First-principles data

SrMg<sub>5</sub>TeSe<sub>5</sub> (P1, no. 1) by r²SCAN => formation energy -1.48 eV/atom
Ru4PdSi5 (P4/mmm), (110) surface, 8.3 Å film by r²SCAN => surface energy 1.38 J/m2